ordered MgGe0.5Si0.5N2 in Pc, #7, under uniaxial strain of +2.25% in the [100] direction / LDA / longest center-to-vertex distance in the N coordination polyhedron: 2.114 Å / average Poisson strain: -0.464 %
ordered Ga0.5Al0.5N in Pmn2_1, #31, +1.5% (100) biaxial strain / PBEsol / longest center-to-vertex distance in the N coordination polyhedron: 1.974 Å / strain component in the direction normal to (100): -0.872 %
InGaAlN3 in Imm2, #44 / PBEsol / longest center-to-vertex distance in the N coordination polyhedron: 2.135 Å
ordered MgGe0.5Sn0.25Si0.25N2 in P1, #1 / PBE / longest center-to-vertex distance in the N coordination polyhedron: 2.177 Å
Ga3AlN2P2 in Cmm2, +3.6% biaxial strain in the (001) plane / PBEsol / longest center-to-vertex distance in the N coordination polyhedron: 2.083 Å / strain component in the direction normal to (001): -3.925 %
ordered Si2.5Ge0.5N4 in Pm, #6, under uniaxial strain of +1.2% in the [010] direction / PBEsol / longest center-to-vertex distance in the N coordination polyhedron: 1.835 Å / average Poisson strain: -0.232 %
YSc4N5 in Immm, #71 / PBE / longest center-to-vertex distance in the N coordination polyhedron: 2.377 Å
Ca2VN3 in C2/c, at 2 GPa / PBEsol / longest center-to-vertex distance in the N coordination polyhedron: 1.855 Å / volume strain εV: -1.876 %
ordered In0.5Ga0.25Al0.25N in Cm, #8, +0.8% (001) biaxial strain / PBEsol / longest center-to-vertex distance in the N coordination polyhedron: 2.185 Å / strain component in the direction normal to (001): -0.706 %
Ti4CN3 in Cmmm, #65 / PBE / longest center-to-vertex distance in the N coordination polyhedron: 2.160 Å
Ca4GeN4 in P2_1/c, #14, +3% (010) biaxial strain / r2SCAN / longest center-to-vertex distance in the N coordination polyhedron: 1.959 Å / strain component in the direction normal to (010): -1.430 %
HfTi5N6 in C2/m, #12, under uniaxial strain of +0.8% in the [100] direction / PBEsol / longest center-to-vertex distance in the N coordination polyhedron: 2.182 Å / average Poisson strain: -0.180 %
ordered Zr0.5Ti1.5VN3 in Pmm2, #25, +0.8% (001) biaxial strain / PBEsol / longest center-to-vertex distance in the N coordination polyhedron: 2.219 Å / strain component in the direction normal to (001): -0.547 %
ordered Hf1.5Zr1.5CN in Pm, #6, +0.8% (010) biaxial strain / LDA / longest center-to-vertex distance in the N coordination polyhedron: 2.323 Å / strain component in the direction normal to (010): -0.370 %
TiNbN2 in C2/m, #12, under uniaxial strain of +1.5% in the [010] direction / PBEsol / longest center-to-vertex distance in the N coordination polyhedron: 2.197 Å / average Poisson strain: -0.420 %
ordered Si2.25Ge0.75N4 in P1, #1 / PBE / longest center-to-vertex distance in the N coordination polyhedron: 1.869 Å
orthorhombic ZnSiN2 in Pna21, +2% biaxial strain in the (010) plane / PBE / longest center-to-vertex distance in the N coordination polyhedron: 1.780 Å / strain component in the direction normal to (010): -1.246 %
ScInAlN3 in Cm, -2.4% biaxial strain in the (001) plane / PBEsol / longest center-to-vertex distance in the N coordination polyhedron: 2.407 Å / strain component in the direction normal to (001): 2.496 %
ordered Sc0.6Al0.4N in C2/m, #12, -3% (100) biaxial strain / r2SCAN / longest center-to-vertex distance in the N coordination polyhedron: 2.285 Å / strain component in the direction normal to (100): 1.598 %
Zr3MoN4 in Cmmm, #65 / PBEsol / longest center-to-vertex distance in the N coordination polyhedron: 2.261 Å
HfZr2N3 in Immm, #71, +1% (100) biaxial strain / r2SCAN / longest center-to-vertex distance in the N coordination polyhedron: 2.319 Å / strain component in the direction normal to (100): -0.662 %
ordered Hf0.5Ti1.5N in Amm2, #38, +1% (010) biaxial strain / PBEsol / longest center-to-vertex distance in the N coordination polyhedron: 2.214 Å / strain component in the direction normal to (010): -0.529 %
Zr3Ti4N7 in C2/m, #12, under uniaxial strain of +0.8% in the [001] direction / PBEsol / longest center-to-vertex distance in the N coordination polyhedron: 2.307 Å / average Poisson strain: -0.172 %
Ti3Nb2N5 in Immm, +2% biaxial strain in the (001) plane / r2SCAN / longest center-to-vertex distance in the N coordination polyhedron: 2.215 Å / strain component in the direction normal to (001): -1.560 %